First-principles data

Crystal  Symmetry  Functional  Result
Fe14Sr14O39  P1, no. 1  r2SCAN+U  electron density of states mass 3.5 m_e; effective density of conduction states at 300 K 1.6e+20 per cm³; distance to the next conduction band of its spin 0.15 eV; hole mass 5.2 m_e; hole density of states mass 3.8 m_e; effective density of valence states at 300 K 1.9e+20 per cm³
MoTeO6  R-3, no. 148  r2SCAN meta-GGA  electron density of states mass 1.6 m_e; effective density of conduction states at 300 K 5.1e+19 per cm³; distance to the next conduction band 0.76 eV; hole mass 3.4 m_e; hole density of states mass 8.2 m_e; effective density of valence states at 300 K 5.8e+20 per cm³